4H-SiC (space group P6₃mc, hexagonal), B substitutional on Si neighboring a Mg substitutional on Si, 4H host, +1 charge state, spin-1 center on two quasi-cubic Si sites, symmetry close to C1 by DD-PBE0 on HSE06 geometries (remark: such values missed their lab check; not corrected for spin contamination) => spin-spin contribution to the zero-field splitting D 1496 MHz, magnitude of the transverse zero-field splitting from dipolar spin-spin coupling alone 179 MHz
C (space group Fd-3m), Al on C's site next to Be on C's site, charge +1, spin 1, about C3v symmetry by HSE06 (remark: such values missed their lab check; not corrected for spin contamination) => spin-spin contribution to the zero-field splitting D 1609 MHz, magnitude of the transverse zero-field splitting from dipolar spin-spin coupling alone 0.00 MHz
h-BN (space group P6₃/mmc, hexagonal), Mg substitutional on B, defect charge +1, spin quantum number S = 1, quasi-C3v symmetry, lattice fixed at experiment by PBEsol on HSE06 geometries (remark: such values missed their lab check; not corrected for spin contamination) => spin-spin contribution to the zero-field splitting D 2005 MHz, magnitude of the transverse zero-field splitting from dipolar spin-spin coupling alone 0.00 MHz